First-principles data

| Crystal | System | Method | Remark | Adsorption energy before reaction (negative if bound) [eV] | Reaction energy (from the separated reactants to the product, at the best site found) [eV] |
|---|---|---|---|---|---|
| amorphous Si₃N₄ with NH₂ and NH surface densities of 4.3 and 4.3 nm⁻² | etch step (*N)2Si(OH)2 + H2O(g) → (*N)Si(OH)3 + *NH (H2O breaking the Si-N back bond; once the site has reacted with 1 H2O), reacting Si: initial d(Si-O) = 1.65, 1.66 Å, d(Si-N) = 1.74, 1.74 Å, 1.74 Å bond broken, 1.16 nm² supercell | rev-vdW-DF2//r2SCAN+rVV10 | not checked against measurements; one patch of a glass that a learned potential made; one site of one small amorphous model; the surface is metastable, as it has a lower form | -0.70 | -1.32 |